Calculated properties

the Sr-Pd-In-Ga compound Sr4Pd8In3Ga in Fmm2 was studied in r2SCAN meta-GGA, where its mean distance from Ga to its 6 nearest neighbours equals 2.582 Å.